DFT results

With r2SCAN with HSE06 band edges, we obtain for Cd_Zn in Mg2CdZnS4 (I-42m) (at the defect's most favorable μ limit) a formation energy with Fermi level in mid gap of 0.06 eV.
Calculations on N vacancy in w-BN (P63mc) (in the growth that favours it most) with r2SCAN with HSE06 band edges (remark: further charges may be stable) yield a formation energy with Fermi level in mid gap of 4.46 eV.
Calculations on Ga vacancy in spinel ZnGa2O4 (Fd-3m) (in the growth that favours it most) with r2SCAN with HSE06 band edges yield a formation energy with Fermi level in mid gap of 5.03 eV.
Calculations on Se vacancy in Cu2Al2Se3S (C2) (site 2a at 0 0.73 0, in the growth that favours it most) with r2SCAN with HSE06 band edges yield a formation energy with Fermi level in mid gap of 2.44 eV.
Calculations on Se_S in 2H-gallium(II) sulfide (at the defect's most favorable μ limit) with r2SCAN+rVV10 with HSE06 band edges yield a formation energy with Fermi level in mid gap of 0.03 eV.
With r2SCAN with HSE06 band edges, we obtain for C_As in MgGa2SiAs4 (I-42m) (at the defect's most favorable μ limit) (remark: further charges may be stable) a formation energy with Fermi level in mid gap of 2.48 eV.
Calculations on Mg_Lu in zircon lutetium orthovanadate (at the defect's most favorable μ limit) with r2SCAN with HSE06 band edges (remark: further charges may be stable) yield a formation energy with Fermi level in mid gap of 1.26 eV.
Calculations on F_Se in MgZnSe2 (I-42d) (at the defect's most favorable μ limit) with r2SCAN+rVV10 with HSE06 band edges yield a formation energy with Fermi level in mid gap of 1.28 eV.
With r2SCAN with HSE06 band edges, we obtain for Sb_Te in Sc6TeO12 (R-3) (at the defect's most favorable μ limit) (remark: further charges may be stable) a formation energy with Fermi level in mid gap of -0.27 eV.
With r2SCAN with HSE06 band edges, we obtain for Cl on O's site in baddeleyite-type TiO2 (P21/c) (site 4e at 0.44 0.18 0.65, in the growth that favours it most) (remark: further charges may be stable) a formation energy with Fermi level in mid gap of 1.89 eV.
Calculations on V_Sn in ZnIn2SnP4 (I-42m) (at the defect's most favorable μ limit) with r2SCAN with HSE06 band edges yield a formation energy with Fermi level in mid gap of 2.29 eV.
Calculations on V_Rb in RbGaCr2O8 (C2/m) (equilibrated with the crystal's decomposition phases) with r2SCAN with HSE06 band edges yield a formation energy with Fermi level in mid gap of 1.76 eV.
Calculations on Zn on Si's site in Si2ON2 (Cmc21) (in the growth that favours it most) with r2SCAN with HSE06 band edges yield a formation energy with Fermi level in mid gap of 2.94 eV.
Calculations on Mg_Al in InAlP2 (I-42d) (at the defect's most favorable μ limit) with r2SCAN with HSE06 band edges yield a formation energy with Fermi level in mid gap of 0.51 eV.
Calculations on H_i in Zn3BeTe4 (P-43m) (at the defect's most favorable μ limit) with r2SCAN+rVV10 with HSE06 band edges yield a formation energy with Fermi level in mid gap of 1.62 eV.
With r2SCAN with HSE06 band edges, we obtain for Pm_Hf in monoclinic hafnium molybdate (C2/c) (at the defect's most favorable μ limit) a formation energy with Fermi level in mid gap of 1.69 eV.